First-principles data

compound, symmetry, case, theory, remark, result
4H-SiC, P63mc, "interstitial N, in its lowest form at each charge", HSE, not checked against measurements, "relaxation volume for q = -1, E_F at the VBM 10.5 Å^3; V_rel (q = -1, E_F = CBM) 10.2 Å^3; rate of change of the formation energy with equibiaxial tensile strain in (001), charge -1, Fermi level at the top of the valence band -364 meV/%; strain sensitivity of the defect formation energy under [100] uniaxial tensile stress, signed minimum over orientations (q = -1, Fermi level at VBM) -221 meV/%; maximum strain derivative of the defect formation energy over orientations, uniaxial tension along [100], charge state -1, Fermi level at the VBM 10 meV/%"
w-AlN, -, "pair made of C substituting for N and a N vacancy, in the lowest form on its migration path", r²SCAN, a rival form or path lies close; not checked against measurements, V_rel (q = 0) 2.8 Å^3
diamond cubic Si, Fd-3m, "Cd on Si's site, in its lowest form at each charge", DD-r2SCAN, the spin is unsure, "relaxation volume for q = +1, E_F at the VBM 11.0 Å^3; V_rel (q = +1, E_F = CBM) 8.3 Å^3; rate of change of the formation energy with equibiaxial tensile strain in (001), charge +1, Fermi level at the top of the valence band -86 meV/%; rate of change of formation energy with axial tensile strain, stress applied along [110] only, charge +1, electron chemical potential at the valence band maximum -40 meV/%"
zinc-blende SiGe, F-43m, "pair made of a Ge vacancy and a Si vacancy, an ordered alloy, in its lowest form at each charge", HSE, the spin is unsure; not checked against measurements, "relaxation volume for q = -1, E_F at the VBM -34.8 Å^3; V_rel (q = -1, E_F = CBM) -32.0 Å^3; lowest (most negative or least positive) strain derivative of the formation energy among defect orientations, (001) biaxial tension, charge state -1, Fermi level at the valence band maximum 118 meV/%; upper bound over defect orientations of the formation energy change per unit tensile biaxial strain in the (001) plane, charge -1, Fermi level at VBM 354 meV/%; strain sensitivity of the defect formation energy under [110] uniaxial tensile stress, signed minimum over orientations (q = -1, Fermi level at VBM) 26 meV/%; maximum strain derivative of the defect formation energy over orientations, uniaxial tension along [110], charge state -1, Fermi level at the VBM 315 meV/%"
beta-Si3N4, -, "Ag substituting for Si, in its lowest form at each charge", r²SCAN, not checked against measurements, "relaxation volume for q = -1, E_F at the VBM 13.1 Å^3; V_rel (q = -1, E_F = CBM) 10.8 Å^3"
InGaZnO4, P2/m, "Au substituting for Ga, with its cations ordered, in its lowest form at each charge", DD-r2SCAN, not checked against measurements, "relaxation volume for q = -1, E_F at the VBM 10.2 Å^3; V_rel (q = -1, E_F = CBM) 6.5 Å^3"
Ni3Si, Pm-3m, "Si self-interstitial, having pushed one Ni off its site", r²SCAN, -, Ω_rel (supercell size: 216 sites) 21.0 Å^3; distance from the point-defect atom to the closest nickel atom 2.09 angstrom; Bader charge on the Si point-defect atom 0.79 e
TiSi2, Cmcm, "off-center F on the Si site, the 4c Si site whose nearest neighbor is Si at 2.38 Å", r²SCAN, -, Ω_rel (supercell size: 216 sites) 3.3 Å^3; distance from the point-defect atom to the closest titanium atom 2.10 angstrom; off-centre displacement of the F defect atom from its site 0.93 angstrom; Bader charge on the F point-defect atom -0.85 e
alpha-Al2O3, R-3c, "pair made of C substituting for Al and N substituting for O, in its lowest form at each charge", r²SCAN, not checked against measurements, "V_rel (q = 0) 0.9 Å^3; slope of the defect formation energy versus biaxial strain in the (001) plane (tensile positive) for charge state 0 111 meV/%; lowest slope of formation energy vs. tensile strain among defect orientations, uniaxial stress along [100], charge 0 24 meV/%; strain derivative of the defect formation energy for uniaxial stress along [100] (tensile strain positive), charge state 0, maximum over defect orientations 50 meV/%"
CuAu-I ordered InGaAs2, P-4m2, "vacancy of As next to a vacancy of In, an ordered alloy, in its lowest form at each charge", DD-r2SCAN, not checked against measurements, "relaxation volume for q = +1, E_F at the VBM -5.0 Å^3; V_rel (q = +1, E_F = CBM) 10.9 Å^3; rate of change of the formation energy with equibiaxial tensile strain in (001), charge +1, Fermi level at the top of the valence band 51 meV/%; formation energy change per unit tensile strain under uniaxial stress along [100] (tetragonal axes), lowest value over orientations, q = +1, E_F at the valence band maximum 23 meV/%; maximum strain derivative of the defect formation energy over orientations, uniaxial tension along [100] of the tetragonal cell, charge state +1, Fermi level at the VBM 27 meV/%"
B2 NiAl, Pm-3m, Zn substituting for Al, GGA-PBEsol, not checked against measurements, "defect relaxation volume -0.5 Å^3; rate of change of formation energy with (001) in-plane biaxial tensile strain 3 meV/%; dE_f/dε (uniaxial stress ∥ [100], tensile ε > 0) 1 meV/%"
Nb, Im-3m, substitutional La, r²SCAN, -, Ω_rel (supercell size: 216 sites) 8.9 Å^3; distance from the point-defect atom to the closest niobium atom 2.96 angstrom; Bader charge on the La point-defect atom 0.17 e
Ni2Al3, P-3m1, "interstitial O atom, most stable site, O next to 4 Al, host Ni displaced off the lattice sites", r²SCAN, "rough, from a coarse k-mesh", defect relaxation volume 1.8 Å^3
Re2Al, I4/mmm, off-center C on the Al site, r²SCAN, -, Ω_rel (supercell size: 216 sites) -1.2 Å^3; distance from the point-defect atom to the closest rhenium atom 2.05 angstrom; off-centre displacement of the C defect atom from its site 1.27 angstrom; Bader charge on the C point-defect atom -1.14 e
fluorite-type CoSi2, Fm-3m, Ge substituting for Si, r²SCAN, not checked against measurements, "defect relaxation volume 2.8 Å^3; rate of change of formation energy with (001) in-plane biaxial tensile strain -27 meV/%; dE_f/dε (uniaxial stress ∥ [100], tensile ε > 0) -8 meV/%"
monoclinic HfO2, -, "pair made of N substituting for O and Si substituting for Hf, in its lowest form at each charge", HSE, not checked against measurements, "relaxation volume for q = +2, E_F at the VBM 2.5 Å^3; V_rel (q = +2, E_F = CBM) 2.6 Å^3"
Mo3Si, Pm-3n, off-center F on the Si site, r²SCAN, -, Ω_rel (supercell size: 216 sites) 1.3 Å^3; distance from the point-defect atom to the closest molybdenum atom 2.16 angstrom; off-centre displacement of the F defect atom from its site 0.85 angstrom; Bader charge on the F point-defect atom -0.78 e
alpha-MoSi2, I4/mmm, Cr on Mo's site, r²SCAN, not checked against measurements, "defect relaxation volume -4.5 Å^3; rate of change of formation energy with (001) in-plane biaxial tensile strain 95 meV/%; dE_f/dε (uniaxial stress ∥ [100], tensile ε > 0) 36 meV/%"
wurtzite GaN, -, "interstitial Ir atom, in its lowest form at each charge", DD-r2SCAN, not checked against measurements, "V_rel (q = 0) 22.7 Å^3; slope of the defect formation energy versus biaxial strain in the (001) plane (tensile positive) for charge state 0 -450 meV/%; lowest slope of formation energy vs. tensile strain among defect orientations, uniaxial stress along [100], charge 0 -183 meV/%; strain derivative of the defect formation energy for uniaxial stress along [100] (tensile strain positive), charge state 0, maximum over defect orientations -93 meV/%"
β-Ga2O3, C2/m, "interstitial H atom, in the lowest form on its migration path", GGA-PBEsol, not checked against measurements, "relaxation volume for q = +1, E_F at the VBM 2.6 Å^3; V_rel (q = +1, E_F = CBM) 9.9 Å^3"
Ge, Fd-3m, "indium on a germanium site at a coherent twin boundary (CTB) on (111), charge 0, with its carrier, as in a heavily doped crystal", r2SCAN (VASP), -, relaxation volume far from the fault 11.2 Å^3
TaN, P-6m2, "O at a vacancy trap on the N sublattice, O next to 6 Ta and 8 N", r²SCAN, "rough, from a coarse k-mesh", defect relaxation volume 0.3 Å^3
RhAl, Pm-3m, Ni substituting for Al, r²SCAN, it's magnetic in only some functionals, "Ω_rel (supercell size: 216 sites) -2.3 Å^3; distance from the point-defect atom to the closest rhodium atom 2.60 angstrom; Bader charge on the Ni point-defect atom 0.13 e; local magnetic moment of the Ni defect atom, positive when parallel to the cell's total moment 0.72 μB"
monoclinic ZrO2, -, "La substituting for Zr, in its lowest form at each charge", DD-r2SCAN, not checked against measurements, "relaxation volume for q = -1, E_F at the VBM 13.9 Å^3; V_rel (q = -1, E_F = CBM) 13.6 Å^3; rate of change of the formation energy with equibiaxial tensile strain in (001), charge -1, Fermi level at the top of the valence band -279 meV/%; rate of change of formation energy with axial tensile strain, stress applied along [100] only, charge -1, electron chemical potential at the valence band maximum -108 meV/%"